DFT results

compound & symmetry & experimental value & method & result \\
\hline
rhombohedral TiNb3O6 & R-3, No. 148 & - & derived from DFT (r2SCAN) & r2SCAN mean-field band gap underlying one-shot GW 0.71 eV \\
hexagonal In2Te3 & P6122, No. 178 & In2Te3 (F-43m): smallest direct gap 1.14 eV (298 K), band gap 1.0 eV (298 K); In2Te3 (sphalerite, F-43m): density 5.8 g/cm³ (high-temperature form) & r2SCANh & computed min. direct gap 1.63 eV; computed fundamental gap including spin–orbit effects 1.45 eV; mass per unit volume 5.42 g/cm³; E_hull (compound itself excluded from the hull) 21 meV/atom \\
triclinic LiLa4MoTc2O12 & P-1, No. 2 & - & HSE06 & formation energy from the elements -2.71 eV per atom \\
Lu3InC & Cmcm & - & r2SCAN & volume 21.9 Å³ per atom \\
tetragonal Mg2CrAu & P4/mmm, No. 123 & - & r2SCAN & mass per unit volume 6.96 g/cm³; E_hull (compound itself excluded from the hull) 111 meV/atom; cohesive energy of the solid 2.86 eV per atom; total density of states (TDOS) at EF 0.27 per eV per atom \\
orthorhombic Al2MoO6 & Pbcn, No. 60 & - & r2SCAN & volume 9.7 Å³ per atom \\
3R-NbS2 & - & density 4.4 g/cm³ (rhombohedral, 298 K) & r2SCAN+rVV10 & mass per unit volume 4.40 g/cm³; E_hull (compound itself excluded from the hull) 0 meV/atom \\
BiVO3 & P21/c & - & r2SCAN+U & net magnetic moment μ 0.00 Bohr magnetons per atom \\